## hexagonal Ti₃Ir₂Zn₃ (#189), (10-10) surface plane, 18.1 Å film
HSE06 results
work function: 4.06 eV

## tetragonal CdZnO₂ (#115), point defect Al_Zn, 1 in 8
PBEsol results
substitution energy: -3.78 eV

## Na2SnF6 (P-31m), neutral Sn-on-Na antisite, 27-atom cell, from the pure elements
r2SCAN results
formation energy: 5.30 eV

## trigonal Mg₃Cd₂ZnSe₆ (#156), point defect V_Cd× (site 1 of 2), 48-atom cell, from the pure elements
mBEEF results
remark: doubtful: it includes the strain energy of another functional's geometry
formation energy: 3.74 eV

## CoS2 (Pa-3)
PBEsol results
formation energy: -0.52 eV/atom
measured: formation enthalpy = -36.6 kcal/mol, or -0.529 eV/atom (pyrite, 298 K)

## trigonal Ti₃Cu₄Ge₂ (#157), point defect Ge_Cu× (12-fold site), 27-atom cell, from the pure elements
BEEF-vdW results
remark: doubtful: it includes the strain energy of another functional's geometry
formation energy: 0.38 eV

## hexagonal BaAu₅ (#191), (10-10) surface plane, 16.0 Å film
r2SCAN+rVV10 results
work function: 4.53 eV

## Y2ZrRh3 (P-3m1), (10-10) surface, 4.1 Å film
HSE06 results
remark: doubtful: it includes the strain energy of another functional's geometry
surface energy: 1.50 J/m2